Simulation summary

polar Pca2₁ phase of ZrO₂ with 12.5 cat.% Gd and 12.5 cat.% Nb, fully relaxed, single Zr₂₄Gd₄Nb₄O₆₄ SQS; r2SCAN+rVV10; mean Born effective charge of Gd 4.08 e; mean Born effective charge of Zr 5.41 e; mean Born effective charge of Nb 6.29 e; mean Born effective charge of O -2.68 e
gaseous LaMeCl2, name: dichloro(methyl)lanthanum; binary-encounter-Bethe (BEB) theory on Hartree-Fock orbitals with an ωB97M-V threshold (remark: not checked against measurements; Hartree-Fock's electronic state may differ from DFT's); total electron-impact ionization cross section at 70 eV 14.9 Å²; total electron-impact ionization cross section at 100 eV 14.2 Å²; total electron-impact ionization cross section at 200 eV 10.9 Å²; total electron-impact ionization cross section at 500 eV 6.24 Å²; total electron-impact ionization cross section at 1000 eV 3.74 Å²
alpha-quartz SiO₂ (space group P3₂21, no. 154), Irᵢ center, minimum-energy configuration at every charge state; r2SCAN meta-GGA (remark: the supercell may bias an open shell's anisotropy; not checked against measurements); slope of the formation energy with tensile biaxial strain in the (001) plane (charge +2, Fermi level at the valence band top) -62 meV/%; slope of the formation energy with tensile strain under uniaxial stress along [100] (charge +2, Fermi level at the valence band top, minimum over orientations) -55 meV/%; slope of the formation energy with tensile strain under uniaxial stress along [100] (charge +2, Fermi level at the valence band top, maximum over orientations) -11 meV/%
neutral Ca atom interacting with a neutral Os atom in vacuum, different orbitals for different spins, lowest state found; scalar-relativistic r2SCAN; net number of unpaired spins (2.2 Å apart) 2